Computed values

Compound & Symmetry & Functional & Result & lab value \\
\hline
SrBi2Ta2O9 & Aea2 & r²SCAN & refractive indices for light polarised (along a) 2.265; refractive indices for light polarised (along b) 2.240; refractive indices for light polarised (along c) 2.274 & SrBi2Ta2O9 (Cmc21): refractive index = 2.25 (film, at 1064 nm) \\
Ca2TaWO6 & P21/c & r2SCAN+U & rms displacement along one axis at 0 K (Ca) 0.048 Å; rms displacement along one axis at 0 K (Ta) 0.026 Å; rms displacement along one axis at 0 K (W) 0.026 Å; rms displacement along one axis at 0 K (O) 0.056 Å & - \\